Calculated properties

Crystal  Space group  Functional  Onset of direct absorption at 1 per μm [eV]  Theoretical onset above band gap [eV]  Onset of direct absorption at 10 per μm [eV]  Direct absorption at 589 nm [per μm]  Efficiency of an ideal solar cell 0.5 μm thick by direct absorption [%]
Li3Tl3MgBr8  R-3m, No. 166  r2SCAN+rVV10 shifted to the HSE06 gap  4.01  1.35  4.24  0.00  0.1